boundary diffusion of N in hcp Ru along the (11-22)[1-100] symmetric tilt boundary was studied in DFT (PBEsol) (remark: the same calculation in r2SCAN missed its lab check), where its activation enthalpy of diffusion in the [1-100] direction, including any defect formation enthalpy equals 1.27 eV, its activation enthalpy of diffusion in the [11-2-3] direction, including any defect formation enthalpy equals 1.11 eV, its activation energy difference relative to bulk diffusion, along the easiest direction equals 0.04 eV and its activation energy in the easiest direction minus the bulk value, plus the segregation energy equals -0.73 eV.